With DFT-LDA, we obtain for a (111) SrTiO3/BaZrO3 perovskite SL (3 and 1 cation planes in turn, stress-free, space group P1, pseudocubic axes a ≤ b ≤ c, single domain at 0 K and fixed strain) (remark: the same calculation in r2SCAN+rVV10 missed its lab check; functionals disagree on how polar it is; the cell is polar, so this may be a frozen ferroelectric's response; omits the quantum motion that keeps real SrTiO3 non-polar) a directionally averaged static relative permittivity ε_r of 210, a static dielectric constant perpendicular to the layers of 162, a zero-frequency relative permittivity along a of 244, a static dielectric tensor component ε_bb of 197 and a static permittivity parallel to the c axis of 188.

Calculations on HfCl4 adsorbed on a full inhibitor layer of hexanethiol (bound by HexSH → C6H13S* + ½ H2; 6.1 per nm²), less one molecule per cell, on bare copper(111) (surface cell area 1.48 nm²) with transition-state theory on rev-vdW-DF2//r2SCAN+rVV10 (remark: not checked against measurements; with estimated vibrations) yield a decadic logarithm of the molecular desorption rate constant in s⁻¹ at 150 °C of 12.7.